First-principles data

compound & system & theory & remark & result \\
\hline
isolated neutral Sc–Tl atom pair & lowest electronic state found, classical scattering, repulsive part of the potential, vs. center-of-mass energy & scalar-relativistic LDA & not checked against measurements & momentum-transfer cross section (at 100 eV) 4.78 Å²; momentum-transfer cross section (at 300 eV) 2.92 Å²; momentum-transfer cross section (at 1000 eV) 1.60 Å²; momentum-transfer cross section (at 3000 eV) 0.844 Å² \\
isolated neutral Mo–Re atom pair & lowest electronic state found, classical scattering, repulsive part of the potential, vs. center-of-mass energy & scalar-relativistic PBE0 & not checked against measurements & momentum-transfer cross section (at 100 eV) 4.67 Å²; momentum-transfer cross section (at 300 eV) 3.21 Å²; momentum-transfer cross section (at 1000 eV) 1.93 Å²; momentum-transfer cross section (at 3000 eV) 1.08 Å² \\
isolated neutral Fe–W atom pair & lowest electronic state found, classical scattering, repulsive part of the potential, vs. center-of-mass energy & scalar-relativistic r2SCAN & not checked against measurements & momentum-transfer cross section (at 100 eV) 3.84 Å²; momentum-transfer cross section (at 300 eV) 2.57 Å²; momentum-transfer cross section (at 1000 eV) 1.53 Å²; momentum-transfer cross section (at 3000 eV) 0.854 Å² \\
isolated neutral Ne–Zr atom pair & lowest electronic state found, classical scattering, repulsive part of the potential, vs. center-of-mass energy & scalar-relativistic CCSD(T) & not checked against measurements; less sure, as one determinant describes the pair poorly & momentum-transfer cross section (at 100 eV) 3.09 Å²; momentum-transfer cross section (at 300 eV) 1.77 Å²; momentum-transfer cross section (at 1000 eV) 0.897 Å²; momentum-transfer cross section (at 3000 eV) 0.408 Å² \\
isolated neutral Na–Sn atom pair & lowest electronic state found, classical scattering, repulsive part of the potential, vs. center-of-mass energy & scalar-relativistic MP2 & not checked against measurements & momentum-transfer cross section (at 100 eV) 3.61 Å²; momentum-transfer cross section (at 300 eV) 2.18 Å²; momentum-transfer cross section (at 1000 eV) 1.06 Å²; momentum-transfer cross section (at 3000 eV) 0.502 Å² \\
isolated neutral V–Ni atom pair & lowest electronic state found, classical scattering, repulsive part of the potential, vs. center-of-mass energy & scalar-relativistic r2SCAN & not checked against measurements & momentum-transfer cross section (at 100 eV) 2.99 Å²; momentum-transfer cross section (at 300 eV) 1.86 Å²; momentum-transfer cross section (at 1000 eV) 1.01 Å²; momentum-transfer cross section (at 3000 eV) 0.531 Å² \\
an isolated pair of neutral B and Zr atoms & lowest electronic state found, classical scattering by the repulsive part of the potential, by centre-of-mass energy & scalar-relativistic Hartree-Fock & not checked against measurements & momentum-transfer cross section (at 100 eV) 2.42 Å²; momentum-transfer cross section (at 300 eV) 1.36 Å²; momentum-transfer cross section (at 1000 eV) 0.604 Å²; momentum-transfer cross section (at 3000 eV) 0.253 Å² \\
an isolated pair of neutral I and Re atoms & lowest electronic state found, classical scattering by the repulsive part of the potential, by centre-of-mass energy & scalar-relativistic r2SCAN & not checked against measurements & momentum-transfer cross section (at 100 eV) 5.84 Å²; momentum-transfer cross section (at 300 eV) 3.78 Å²; momentum-transfer cross section (at 1000 eV) 2.16 Å²; momentum-transfer cross section (at 3000 eV) 1.21 Å² \\
an isolated pair of neutral Cl and Pb atoms & lowest electronic state found, classical scattering by the repulsive part of the potential, by centre-of-mass energy & scalar-relativistic LDA & not checked against measurements & momentum-transfer cross section (at 100 eV) 4.61 Å²; momentum-transfer cross section (at 300 eV) 2.82 Å²; momentum-transfer cross section (at 1000 eV) 1.52 Å²; momentum-transfer cross section (at 3000 eV) 0.775 Å² \\
isolated neutral Br–Sr atom pair & lowest electronic state found, classical scattering, repulsive part of the potential, vs. center-of-mass energy & scalar-relativistic r2SCAN & not checked against measurements & momentum-transfer cross section (at 100 eV) 4.99 Å²; momentum-transfer cross section (at 300 eV) 2.94 Å²; momentum-transfer cross section (at 1000 eV) 1.51 Å²; momentum-transfer cross section (at 3000 eV) 0.799 Å² \\
isolated neutral P–Pt atom pair & lowest electronic state found, classical scattering, repulsive part of the potential, vs. center-of-mass energy & scalar-relativistic LDA & not checked against measurements & momentum-transfer cross section (at 100 eV) 3.89 Å²; momentum-transfer cross section (at 300 eV) 2.51 Å²; momentum-transfer cross section (at 1000 eV) 1.35 Å²; momentum-transfer cross section (at 3000 eV) 0.687 Å² \\
isolated neutral Ti–Cr atom pair & lowest electronic state found, classical scattering, repulsive part of the potential, vs. center-of-mass energy & scalar-relativistic PBE0 & not checked against measurements & momentum-transfer cross section (at 100 eV) 2.83 Å²; momentum-transfer cross section (at 300 eV) 1.78 Å²; momentum-transfer cross section (at 1000 eV) 0.978 Å²; momentum-transfer cross section (at 3000 eV) 0.477 Å² \\
isolated neutral Na–Sc atom pair & lowest electronic state found, classical scattering, repulsive part of the potential, vs. center-of-mass energy & scalar-relativistic r2SCAN & not checked against measurements & momentum-transfer cross section (at 100 eV) 2.91 Å²; momentum-transfer cross section (at 300 eV) 1.49 Å²; momentum-transfer cross section (at 1000 eV) 0.689 Å²; momentum-transfer cross section (at 3000 eV) 0.292 Å² \\
isolated neutral K–Kr atom pair & lowest electronic state found, classical scattering, repulsive part of the potential, vs. center-of-mass energy & scalar-relativistic CCSD(T) & not checked against measurements & momentum-transfer cross section (at 100 eV) 4.58 Å²; momentum-transfer cross section (at 300 eV) 2.55 Å²; momentum-transfer cross section (at 1000 eV) 1.20 Å² \\
isolated neutral Ne–Co atom pair & lowest electronic state found, classical scattering, repulsive part of the potential, vs. center-of-mass energy & scalar-relativistic LDA & not checked against measurements & momentum-transfer cross section (at 100 eV) 2.47 Å²; momentum-transfer cross section (at 300 eV) 1.39 Å²; momentum-transfer cross section (at 1000 eV) 0.665 Å²; momentum-transfer cross section (at 3000 eV) 0.308 Å² \\
isolated neutral S–Ag atom pair & lowest electronic state found, classical scattering, repulsive part of the potential, vs. center-of-mass energy & scalar-relativistic CCSD(T) & not checked against measurements & momentum-transfer cross section (at 100 eV) 3.74 Å²; momentum-transfer cross section (at 300 eV) 2.35 Å²; momentum-transfer cross section (at 1000 eV) 1.25 Å²; momentum-transfer cross section (at 3000 eV) 0.605 Å² \\